Simulation summary

Q: What does r2SCAN+rVV10 give for the reaction C2H3O2* + H2 → AcOH + H* at a full inhibitor layer of acetic acid (bound by AcOH + OH* → C2H3O2* + H2O; 5.7 per nm²) on wurtzite CoO(0001) with 5.7 bridging OH per nm² (a model of native cobalt oxide) (in-plane cell area 1.40 nm²)?
A: The length of the H-Co bond created by the reaction, measured in the product is 1.75 Å.